* amorphous In-Ga oxide (In:Ga = 2:1), O atom (bonded to 4 In at 2.07 to 2.32 Å), defect-free, quenched sample 4: r2SCAN (remark: such values missed their lab check; a learned potential made the glass) quadrupole coupling C_Q of ¹⁷O -2.57 MHz, field-gradient asymmetry η 0.50
* a-InGaZnO (In:Ga:Zn = 1:4:1), O atom (bonded to 2 Ga and 1 Zn; to 2 Ga and 2 Zn without the defect; 2.75 Å from the defect) at an O vacancy holding two H (charge +2; as one H on metal and a hydroxyl; the missing O was bonded to 1 In, 1 Ga and 2 Zn; nearest metals Zn at 1.9 Å, Zn at 2.0 Å, Ga at 2.2 Å, In at 2.4 Å and Ga at 3.5 Å): LAK on r²SCAN geometries (remark: such values missed their lab check; a learned potential made the glass; the structure isn't a minimum in HSE06) quadrupole coupling C_Q of ¹⁷O 4.45 MHz